Computed values

With r2SCAN, we obtain for the (130) surface of RbTiF5 (Imma) a γ_surf of 0.20 J m⁻².

With r2SCAN, we obtain for the (110) surface of Tm3As2S3 (I4/mmm) a γ_surf of 0.75 J m⁻².